{"formula": "orthorhombic AsEuSi", "sg": "Pnma", "xc": "PBE+U", "a-axis lattice constant [angstrom]": 8.063, "length of lattice vector b [angstrom]": 7.510, "lattice parameter c [angstrom]": 10.51}